DFT results

With r2SCAN, we obtain for N at the Σ9 (114)[1-10] symmetric tilt grain boundary in bcc Mo (one solute atom per 0.84 nm²) (remark: only its sign was checked against measurements) a Rice-Wang change in the work of separation per solute atom (negative if embrittling) (solute at its most stable site on either fracture surface) of -0.67 eV and a change in the work of separation per area (solute at its most stable site on either fracture surface) of -0.13 J/m².